Calculated properties

With derived from Eliashberg theory (on r²SCAN's linear response, with PBEsol's spin-orbit correction), we obtain for Hf2Zr2O (space group P4/mmm) a depairing current density without defects of 3.2 MA/cm². With HSE06, we obtain for Rb2As3 (space group Fmmm) a static permittivity of 8.3. Calculations on a ScSiH(150) slab (space group Cmcm) with r²SCAN yield a surface energy of 1.06 J/m2. Calculations on a MoLiRbO4(010) slab (space group Cc) with r²SCAN yield a surface energy of 0.39 J/m2. With Boltzmann equation in r²SCAN, we obtain for O3-NaScO2 (space group R-3m) a share of the lattice thermal conductivity that is tunnelling between modes at 300 K by the Boltzmann equation in r2SCAN of 2.00 %, a ratio of the best direction's lattice thermal conductivity to the worst's at 300 K by the Boltzmann equation in r2SCAN of 2.22, a lattice thermal conductivity in its worst direction at 300 K by the Boltzmann equation in r2SCAN of 6.94 W/(m K), a mean width of the phonons, as a share of their frequency, at 300 K by the Boltzmann equation in r2SCAN of 1.70 %, a mean lattice thermal conductivity at 300 K by the Boltzmann equation in r2SCAN of 12.59 W/(m K) and a mean lattice thermal conductivity in r2SCAN at 300 K in grains of 20 nm of 6.5 W/(m K). Calculations on Li2GeO3 (space group Cmc21) with HSE06 yield an energy of formation of -2.04 eV/atom. Calculations on Zn4Zr3Mg (space group I4/mmm) with r²SCAN with the coupling to phonons yield a Sommerfeld coefficient γ in r2SCAN of 8.42 mJ/(mol K²). Calculations on BiMg2N (space group R-3m) with HSE06 yield a density of 6.44 g/cm³ and an energy above competing phases of 16 meV/atom. With r²SCAN, we obtain for ordered Sr0.5Ca0.5O (space group P4/mmm) a lattice thermal conductivity in its best direction at 300 K by the Boltzmann equation in r2SCAN of 7.06 W/(m K). Calculations on the (301) surface of Tb2TeS2 (space group Pnma) with r²SCAN yield a surface energy of 0.62 J/m2. Calculations on ordered MgTe0.5Se0.5 (space group R3m) (temperature: 300, mass of: Mg, mass: 112.4) with Boltzmann equation in r²SCAN+rVV10, with Mg's mass set to 112.4 yield a mean lattice thermal conductivity at 300 K by the Boltzmann equation in r2SCAN, with one element's mass changed of 7.27 W/(m K), a lattice thermal conductivity in its best direction at 300 K by the Boltzmann equation in r2SCAN, with one element's mass changed of 7.54 W/(m K), a lattice thermal conductivity in its worst direction at 300 K by the Boltzmann equation in r2SCAN, with one element's mass changed of 6.73 W/(m K), a ratio of the best direction's lattice thermal conductivity to the worst's at 300 K by the Boltzmann equation in r2SCAN, with one element's mass changed of 1.12, a mean lattice thermal conductivity with one isotope of each element at 300 K by the Boltzmann equation in r2SCAN, with one element's mass changed of 7.59 W/(m K) and a mean width of the phonons, as a share of their frequency, at 300 K by the Boltzmann equation in r2SCAN, with one element's mass changed of 1.30 %. With r²SCAN, we obtain for BiSc3S6 (space group P21/m) a lattice thermal conductivity in its best direction at 300 K by the Boltzmann equation in r2SCAN of 2.43 W/(m K).